According to r2SCAN+rVV10, TlPbPrBr6 (P-31c, trigonal) has a nearest neighbours (Pr–Br) of 2.92 Å, a nearest neighbours (Pb–Br) of 3.02 Å and a nearest neighbours (Tl–Br) of 3.28 Å.
According to r2SCAN+U, AgMo2O2(PO4)(P2O7) (P21/c, monoclinic) has a nearest neighbours (P–O) of 1.50 Å, a nearest neighbours (Mo–O) of 1.67 Å and a nearest neighbours (Ag–O) of 2.39 Å.
According to r2SCAN, Y2Ru5SnSi2 (P4/mbm) has a nearest neighbours (Ru–Si) of 2.37 Å, a nearest neighbours (Ru–Sn) of 2.77 Å and a nearest neighbours (Y–Si) of 2.86 Å.
According to r2SCAN, VCrGa (I4mm, tetragonal) has a nearest neighbours (V–Cr) of 2.55 Å and a nearest neighbours (Cr–Ga) of 2.65 Å.
According to r2SCAN, Y2Ru4IrB4 (Fmmm, orthorhombic) has a nearest neighbours (Ru–B) of 2.10 Å, a nearest neighbours (Ir–B) of 2.18 Å and a nearest neighbours (Y–Ru) of 3.02 Å.
At the r2SCAN level, SrCa2Au4 (Immm) shows a nearest neighbours (Au–Au) of 2.77 Å, a nearest neighbours (Ca–Au) of 3.07 Å and a nearest neighbours (Sr–Au) of 3.31 Å.
At the r2SCAN level, K2Hg(NO3)2 (C2/m, monoclinic) shows a nearest neighbours (N–O) of 1.25 Å, a nearest neighbours (K–O) of 2.80 Å and a nearest neighbours (Hg–O) of 3.34 Å.
At the r2SCAN+rVV10 level, C26H22CuN4O10 (P-1, triclinic) shows a nearest neighbours (H–O) of 1.00 Å, a nearest neighbours (H–C) of 1.08 Å, a nearest neighbours (N–O) of 1.23 Å, a nearest neighbours (C–O) of 1.25 Å, a nearest neighbours (N–C) of 1.34 Å and a nearest neighbours (C–C) of 1.38 Å.